formula; system; functional; remark; Zn 2p XPS binding energy shift vs. the mean over Zn atoms in the defect-free film [eV]
amorphous InGaZnO₄ (a-InGaZnO₄); "Zn atom (with a share of the trapped electrons; neighbours O at 2.03, 2.03 and 2.30 Å; nearest metal Ga at 2.55 Å; 5.51 Å from the defect) at interstitial H (charge -1; as a hydroxyl; nearest metals Zn at 2.5 Å, Zn at 2.5 Å, Ga at 2.7 Å, In at 2.9 Å and Ga at 3.0 Å)"; HSE06 ΔSCF on r2SCAN geometries; "not checked against measurements; a learned potential made the glass; it may ionize in a larger cell; metals trap two of the electrons, and in HSE06 such forms are almost never as stable as charge +1; without the cell's charged background, about 0.2 eV higher per unit of positive charge"; -0.35